Calculated properties

SnGe12Si3 (P3m1), neutral vacancy on the Ge sublattice (VGe) (site 5 of 12), 64-atom simulation cell, with respect to the elemental phases by LDA (remark: doubtful: it includes the strain energy of another functional's geometry) → energy of formation 2.64 eV
ScInGaN3 (C2), neutral interstitial O atom (O_i), 36-atom simulation cell, with respect to the elemental phases by PBEsol → energy of formation 0.10 eV
Ba2Pt3AuGa4 (P-4m2), neutral Au interstitial (Au_i), 30-atom simulation cell, with respect to the elemental phases by r2SCAN+SOC (remark: doubtful: it includes the strain energy of another functional's geometry) → energy of formation 0.88 eV
Ni5Ge3 (P6_3/mcm), neutral vacancy on the Ni sublattice (VNi) (5-fold site), supercell of 32 atoms, under nickel-rich conditions by MS-B86bl (remark: doubtful: it includes the strain energy of another functional's geometry) → energy of formation 0.41 eV
Zr3PdZn2 (P4/mmm), neutral Zn vacancy, 24-atom cell, from the pure elements by r2SCAN+rVV10 → energy of formation 1.72 eV
Hf3MnN (Cmcm), neutral N vacancy, 30-atom cell, from the pure elements by r²SCAN (remark: doubtful) → energy of formation 3.89 eV
Ru2Co3Ni (Pm), neutral Ru vacancy (site 2 of 4), 36-atom cell, from the pure elements by r²SCAN → energy of formation 1.65 eV
Au4Ag3Al (P4/mmm), neutral vacancy on the Ag sublattice (VAg) (site 1 of 2), 32-atom simulation cell, with respect to the elemental phases by MACE-MPA-0 (machine-learned potential) → energy of formation 0.70 eV
Ga2Al2N3P (R3m), neutral vacancy on the N sublattice (VN) (site 3 of 3), 32-atom simulation cell, with respect to the elemental phases by MACE-MPA-0 (machine-learned potential) → energy of formation 3.71 eV
UCu2As2 (P-3m1), neutral vacancy on the Cu sublattice (VCu), 30-atom simulation cell, with respect to the elemental phases by SevenNet-0 (machine-learned potential) → energy of formation 0.43 eV
LaRu2Zn2C (P4/mmm), neutral vacancy on the C sublattice (VC), 24-atom simulation cell, with respect to the elemental phases by r²SCAN → energy of formation 1.81 eV
Zr2TiS2Se4 (P3m1), neutral vacancy on the Se sublattice (VSe) (site 2 of 4), 36-atom simulation cell, with respect to the elemental phases by r2SCAN+D3(BJ) → energy of formation 3.78 eV